{"formula": "SrSi6N8", "sg": "Imm2", "case": "-4.5% uniaxial strain along [001]", "xc": "GGA-PBEsol", "remark": "doubtful", "hole mass (harmonic mean over directions) [m_e]": 1.365}
{"formula": "Sr2ZrHfO6", "sg": "Pmm2", "xc": "GGA-PBE", "remark": "doubtful", "hole mass (harmonic mean over directions) [m_e]": 1.391}
{"formula": "alpha-LiH2N", "case": "-4.5% biaxial strain in the (110) plane, other dimensions held", "xc": "r²SCAN", "remark": "doubtful: two programs disagree under PBEsol", "hole mass (harmonic mean over directions) [m_e]": 4.318}
{"formula": "Li2CuTeS3I", "sg": "Cm", "case": "+2% biaxial strain in the (010) plane, other dimensions held", "xc": "GGA-PBE", "hole mass (harmonic mean over directions) [m_e]": 0.756, "energy relative to the unstrained cell [meV/atom]": 2.708}